Calculated properties

* wurtzite AlN containing 33.3 at.% gadolinium relative to total cations, (0001) film at +1% biaxial strain, one quasi-random Al32Gd16N48 cell: r2SCAN+rVV10 volume per cation 25.70 Å^3, c/a axial ratio 1.532, average internal structural parameter u 0.3940, σ_in-plane, mean (+ tensile, − compressive) 2.5 GPa
* the reaction Ir(cyclo[CCHCHCHCH])(C2H4)2* → Ir(C2H4)2* + cyclo[CCHCHCHCH]* on Ir(111): harmonic transition-state theory on r2SCAN+rVV10//rev-vdW-DF2 (remark: the same calculation in rev-vdW-DF2 missed its lab check on barriers; the saddle has no imaginary mode on a rigid slab; the saddle is mainly another motion than the bond's breaking) log10 of the forward rate constant in s⁻¹ at 200 °C 4.7, log10 of the forward rate constant in s⁻¹ at 300 °C 6.3, log10 of the forward rate constant in s⁻¹ at 400 °C 7.4, log10 of the site-normalized backward rate constant in s⁻¹ at unit coverages, 300 °C 9.1
* Si₃N₄ (silicon nitride) in P6₃/m, (112̄0) cleavage, β-Si3N4-type structure, a cut that shares one atomic plane's atoms between the two sides, with N outermost on both sides: HSE06 on r2SCAN geometries (remark: not checked against measurements) relaxed cleavage energy (sum over both faces, 1×1 cell) 4.20 J/m²
* GaNi₂Lu₆ in Immm, r2SCAN structure, axes a < b < c: HSE ρ₀λ product along a (constant mean free path approximation) 23.8 ×10⁻¹⁶ Ω m², ρ₀λ product along b (constant mean free path approximation) 40.7 ×10⁻¹⁶ Ω m², ρ₀λ product along c (constant mean free path approximation) 53.9 ×10⁻¹⁶ Ω m², resistivity scaling figure of merit ρλ (constant-λ approximation, from orientation-averaged σ) 35.2 ×10⁻¹⁶ Ω m²
* amorphous indium-gallium oxide (1:1 In:Ga), In atom (with a share of the trapped electrons; neighbours O at 2.07, 2.21, 2.31 and 2.58 Å; nearest metal Ga at 2.70 Å; 2.06 Å from the defect) at an O vacancy holding one H (charge -1; as H on metal; the missing O was bonded to 4 In; nearest metals In at 2.1 Å, In at 2.3 Å, In at 2.3 Å, In at 2.6 Å and Ga at 3.1 Å): r²SCAN (remark: not checked against measurements; a learned potential made the glass; it may ionize in a larger cell; metals trap two of the electrons, and in HSE06 such forms are almost never as stable as charge +1; without the cell's charged background, about 0.2 eV higher per unit of positive charge; with the core hole its sign may differ) initial-state ΔBE(In 1s) vs. the In mean in the defect-free film -0.43 eV, initial-state In 1s core-level shift (CLS) from the same atom's binding energy in the pristine structure -0.37 eV
* Zr–O bond cleavage in Zr(OH)₂F-OZr(OH)₃ (a cluster model of ZrO₂) by HF in aqueous solution, 3 further explicit waters, etchant at 1 mol/L, a path on which the metal first binds the new group: ωB97M-V/C-PCM//B3LYP-D4 (remark: this method missed its lab check; the change with temperature is unreliable; another path, with a much lower barrier, may be taken instead; the metal has fewer neighbors than in many solids, so may react far more easily than its film; the metal may hold too few waters; ωB97M-V's barriers on metals are below measured ones; forms with a further bridge, which can be much lower, were left out) log10 of the per-bond transition state theory rate in s⁻¹ at 80 °C in 1 M etchant 10.3
* bare Mo(110), ordered monolayer of the thiol C11H24S (R-SH → RS* + ½ H2, R = undecyl), 3.58 molecules per nm², 1 per cell: rev-vdW-DF2 (remark: this kind of calculation missed its lab check; such changes were mostly too negative) work function shift relative to the uncoated surface -1.52 eV
* transition state for the gas-phase silylation reaction SiBr₄ + SiH₄ → SiH₃SiBr₃ + HBr, singlet path: ωB97X-D3(BJ) magnitude of ν_imag 861 1/cm, bromine–silicon interatomic distance for the additional bond joining the reactants 3.54 Å, Mayer bond order of the additional Br–Si bond between the two reactants 0.12, silicon–hydrogen interatomic distance for the additional bond joining the reactants 1.66 Å, Mayer bond order of the additional Si–H bond between the two reactants 0.34, Σq_Hirshfeld (atoms of reactant 1) -0.18 e
* vacant O site in amorphous Ga–Zn oxide (Ga:Zn = 1:2), mean over samples: HSE06 (relaxed in HSE06) + transition-state theory with r2SCAN prefactors (remark: a learned potential made the glass; not checked against measurements) trap-limited defect diffusivity at 100 °C as log10(D in cm²/s), E_F at the CBM, trapping in charge state 0 -26.0, trap-limited defect diffusivity at 200 °C as log10(D in cm²/s), E_F at the CBM, trapping in charge state 0 -20.5, trap-limited defect diffusivity at 300 °C as log10(D in cm²/s), E_F at the CBM, trapping in charge state 0 -17.0, trap-limited defect diffusivity at 400 °C as log10(D in cm²/s), E_F at the CBM, trapping in charge state 0 -14.5
* elementary step CH₃C(CH)O* → CH₃CCH* + O* at the Ni/Si-terminated (111) surface of NiSi: RPBE//rev-vdW-DF2 (remark: not checked against measurements) reaction energy relative to isolated adsorbed species, without coadsorbate interactions -0.68 eV
* N substitutional at the Mo site of freestanding single-layer MoSi₂N₄: r2SCAN+rVV10 + SOC (remark: such values missed their lab check) E(2−/−) - E_VBM 2.17 eV, E_CBM - E(2−/−) -0.27 eV, ε(-1/-2) − E_vac -3.30 eV
* pair of neutral F and Xe atoms in vacuum, lowest electronic state found, classical scattering by the repulsive part of the potential, Xe striking F at rest, by laboratory energy: scalar-relativistic r2SCAN (remark: not checked against measurements) nuclear stopping power per unit atomic number density at 791 eV 578 eV Å², nuclear stopping power per unit atomic number density at 2373 eV 1070 eV Å², nuclear stopping power per unit atomic number density at 7911 eV 1730 eV Å², nuclear stopping power per unit atomic number density at 23732 eV 2410 eV Å²
* clean NiAl(110) with adsorbed Cr(CO)₆, coverage 1.08 per nm², reacted: split into CrC5O5 (on Al and Ni) and CO (on Ni), 1 Cr-C and 1 C-O bonds opened and 1 Cr-O bond formed: r2SCAN+rVV10 (remark: this method missed its lab check; other products may be lower) reactive chemisorption energy, gas-phase reference (negative = exothermic) -1.89 eV
* initially bare Al(110), after adsorbing 2.2 O per nm², removal of one surface atom as Al(g), 0.90 nm² cell: rev-vdW-DF2//r2SCAN+rVV10 (remark: not checked against measurements; an upper bound) removal energy at the easiest site found, with any ligands taken from the surface 3.58 eV
* an N vacancy near the interface of pseudomorphic Al0.5Ga0.5N on GaN(0001), 6.2 Å into the GaN from interface 2, the N face, (000-1), of GaN against Al0.5Ga0.5N, at a site bonded to 4 Ga: HISS (remark: one site in one model; shallow levels aren't counted) stable charge state at the VBM of GaN 3 e, thermodynamically stable charge state at E_F = E_CBM in GaN -1 e
* isolated AlN(100) slab of 6 cation planes built from the B1 (Fm-3m) phase, bare: PBEsol on r2SCAN+rVV10 geometries (remark: not checked against measurements) surface energy per unit area (mean of both faces) 1.51 J/m², E − E_bulk(wurtzite, P63mc) 462.8 meV per cation, energy of the crystal that it was cut from relative to the bulk wurtzite (P63mc) phase 207.2 meV per cation, abs. face-to-face vacuum-level offset 0.01 eV
* an O vacancy with added 2 H near the interface of amorphous HfO2 on amorphous InGa3Zn2O8, 2.5 Å into the amorphous InGa3Zn2O8 from interface 1: r²SCAN (remark: one site in one model; includes a wider rearrangement of the stack; a lower structure may be missing; the passivant doesn't stay bonded at the defect; not checked against measurements) reaction energy of passivation with H₂ as the atomic reservoir, E_F at midgap of amorphous InGa₃Zn₂O₈ (negative if exothermic) -3.33 eV
* hafnon (hafnium silicate), silicon on the hafnium site, charge -1, spin 1/2, about C1 symmetry, nucleus: Hf with 8 O at 2.07 to 2.27 Å, 6.85 Å from the atom with the most spin: PBEsol on HSE06 geometries Voronoi spin population of the atom 0.002 electrons
* the reaction H2* → 2 H* on Ru(0001) precovered with 2.9 tmm per nm², 1.02 nm² cell, tmm: trimethylenemethane: harmonic transition-state theory on RPBE//rev-vdW-DF2 (remark: an adsorbed state may be short-lived) log10 of the forward rate constant in s⁻¹ at 200 °C 12.8, log10 of the forward rate constant in s⁻¹ at 300 °C 12.8, log10 of the forward rate constant in s⁻¹ at 400 °C 12.9
* F on O's site in amorphous In-Ga-Zn oxide (In:Ga:Zn = 5:1:6), mean over sites, Fermi level at the conduction band minimum, against ½F2 and ½O2: DD-PBE0 (remark: a learned potential made the glass; not checked against measurements; some sites trap no further electrons; some of its traps are shallow in r2SCAN, and may ionise in a larger cell) E^f (q = -1) 0.26 eV
* low-density amorphous InGaZnO₄ (5.53 g/cm³), O atom (bonded to 1 Ga and 3 Zn; 3.72 Å from the defect) at an O vacancy holding two H (charge +2; as one H on metal and a hydroxyl; the missing O was bonded to 1 In and 2 Ga; nearest metals Ga at 1.7 Å, In at 2.2 Å, Ga at 2.5 Å, Zn at 3.0 Å and Ga at 3.5 Å): LAK on r2SCAN geometries (remark: such values missed their lab check; a learned potential made the glass) ¹⁷O QCC (C_Q) -1.13 MHz
* Si(100)-(2×1), with one Cl on each dimer atom, etch step (*Si)2(*SiCl)Si• + CH3Cl(g) → (*Si)2(*SiCl)SiCl + CH3(g) (the dangling bond taking Cl from CH3Cl), 1.18 nm² cell: r2SCAN+rVV10 (remark: not checked against measurements) adsorption energy of the reactant in the initial state, negative when bound -0.27 eV, ΔE (separated reactants → separated products) -0.56 eV, E(adsorbed products) − E(separated reactants) -0.67 eV, product desorption energy 0.11 eV
* CoSi in P213, interstitial C, under 1 bar each of CH4 and H2, if no compound forms: RPBE on rescaled r2SCAN geometries (remark: not checked against measurements) base-10 logarithm of the solid solubility of carbon at 100 °C in atoms per matrix atom -63.4, base-10 logarithm of the solid solubility of carbon at 400 °C in atoms per matrix atom -32.8, base-10 logarithm of the solid solubility of carbon at 800 °C in atoms per matrix atom -18.3
* OH-terminated α-cristobalite SiO₂(101) bearing 4.9 single Si–OH groups per square nanometer, Cl atom (in ClMoO2; bonded to Mo) of the adsorbed product of the step O-SiMe3* + MoO2Cl2 → O-MoO2Cl* + SiMe3Cl (earlier: SiMe3(NMe2) binds at O-H and loses NMe2 as HNMe2), coverage 0.61 per nm²: HSE06 ΔSCF on r2SCAN+rVV10 geometries (remark: not checked against measurements; the product may have lower forms) Cl 2p3/2 binding energy shift relative to Cl bonded to Mo in gas-phase MoO₂Cl₂ -1.03 eV